Calculated properties

Ga2 In1 P3 [P3m1]; GGA-PBEsol; G_VRH 43.55 GPa; Hill-averaged Young's modulus 109.8 GPa; C11 139.6 GPa; C12 45.69 GPa; C13 40.00 GPa
AgCu2Ni [F-43m], on the lattice of AgCu2Al; GGA-PBE; calculated band-gap energy 0.0 eV
AgCuNiBi [F-43m], on the lattice of AgCuNiSn; WC; net magnetic moment μ 0.0 μB/atom
As1 Bi1 Ga1 In1 [P3m1], +1% biaxial strain in the (11-20) plane; DFT-LDA; length of lattice vector a 4.346 Å; cell length c 7.194 Å; ρ_calc 6.667 g cm⁻³; mean nearest-neighbour (NN) spacing 2.565 Å; shortest In–neighbor distance in the first coordination shell 2.639 Å; longest In bond length in the first coordination shell 2.889 Å
O9 Pb3 Sn1 Ti2 [Pmm2]; SevenNet-l3i5 (machine-learned potential); G_VRH 30.26 GPa; Hill-averaged Young's modulus 77.99 GPa; ν (Hill average) 0.289; longitudinal wave speed cL in a polycrystal 3.712 km s⁻¹; S-wave velocity of the polycrystalline material 2.023 km s⁻¹; Debye temperature (elastic) 274.4 K
Al1 Bi1 Ga1 Sb1 [P3m1]; WC; ΔEf 0.0 eV atom⁻¹
Ga2AsSb [P3m1]; revPBE; cell volume per atom 28 Å³/atom
Al1 Ga2 O6 Sc1 [R3], -1.5% biaxial strain in the (0001) plane; HSEsol; calculated band-gap energy 5.6 eV